First-principles data

crystal	symmetry	system	functional	remark	largest ratio of power factor to scattering time at 300 K [×10¹⁰ W/(m K² s)]	largest ratio of power factor to scattering time at 600 K [×10¹⁰ W/(m K² s)]	largest ratio of power factor to scattering time at 900 K [×10¹⁰ W/(m K² s)]
cubic Sr2CaWO6	-	mobile holes (h⁺)	r2SCAN+SOC	-	32	58	68
AgCN4H4	No. 2	mobile holes (h⁺)	HSE06+SOC	-	9.1	19	27
Li5GaS4	P21/m	electrons	HSE06+SOC	-	5.0	14	25
ordered Ga0.75Al0.25P	No. 215	mobile holes (h⁺)	HSE06+SOC	-	16	46	83
BaMgBiF	No. 129	mobile holes (h⁺)	r2SCAN+SOC	The undoped crystal's own electrons and holes change the coefficient by 10 μV/K or more up to 10¹⁸ per cm³ at 900 K, and the second set's often at heavier doping and lower temperature too. Those values hang on the gap, and on giving electrons and holes the same relaxation time. r2SCAN usually makes a gap too narrow. HSE06 gives these bands a gap of 0.90 eV	5.3	15	27
As2Se2S	No. 12	electron transport	r2SCAN+SOC	The undoped crystal's own electrons and holes change the coefficient by 10 μV/K or more up to 10¹⁸ per cm³ at 900 K, and the second set's often at heavier doping and lower temperature too. Those values hang on the gap, and on giving electrons and holes the same relaxation time. r2SCAN usually makes a gap too narrow. HSE06 gives these bands a gap of 1.08 eV	8.5	23	42
lithium orthothioborate	No. 62	mobile holes (h⁺)	HSE06+SOC	-	15	29	32
β-Mg2P2O7	C2/m	electrons	r2SCAN+SOC	-	2.9	8.0	14